Computed values

## CdAlBiSe (P3m1)
r²SCAN+D4 results
modulus of rigidity (G): 20 GPa
Young's modulus (Y): 53 GPa

## Ba2Y2S5 (P21/m)
HSE06 results
magnetic moment: 0.0 μB/atom

## ScInSe3 (Fddd)
r²SCAN+rVV10 results
magnetic moment: 0.0 μB/atom

## YMo2N5 (C2/c)
r2SCAN results
magnetic moment: 0.0 μB/atom

## Mo(N3)2 (P-3m1), double counting: following, bands: r2scan, kelvin: 600
r²SCAN+DMFT at 600 K results
magnetic-ion contribution to the states at the poorer edge of the DMFT gap (0 if there is no gap or a wide band sets it): 0.00 %

## TlAgSn2Te2 (P3m1)
r²SCAN+rVV10 results
magnetic moment: 0.0 μB/atom

## B2 PdCu (Pm-3m)
r2SCAN results
centroid of the occupied copper d states: -1.94 eV

## Cr2Si5O12 (P1)
r²SCAN+U results
ΔE_f: -2.8 eV atom⁻¹

## Tl5Gd3O12 (R-3)
r2SCAN results
modulus of rigidity (G): 36 GPa
Young's modulus (Y): 99 GPa

## Cs10Rb2TiPb5Sn3S4(11-1) (P21/m)
r²SCAN+rVV10 results
remark: perhaps lowered by a distortion
specific surface energy: 0.2 J/m^2

## anti-Ruddlesden-Popper Ca4Sb2O
r²SCAN+rVV10 results
modulus of rigidity (G): 38 GPa
Young's modulus (Y): 93 GPa

## Co4Ni (I4/m)
r2SCAN results
modulus of rigidity (G): 86 GPa
Young's modulus (Y): 228 GPa

## Nb6C (P-1)
r2SCAN results
crystallographic density D_x: 8.17 g cm⁻³
formation energy with respect to competing phases: 85 meV per atom
crystal binding energy relative to isolated atoms: 6.77 eV atom⁻¹
density of states at the Fermi level: 0.86 per eV per atom

## Na2CoAlO4 (Imma)
HSE06 results
calculated band gap E_g: 4.1 eV

## CuTe2Cl (P21/c)
r2SCAN results
magnetic moment: 0.0 μB/atom

## SiCN2 (Pmn21), (101) surface
r2SCAN results
specific surface energy: 0.8 J/m^2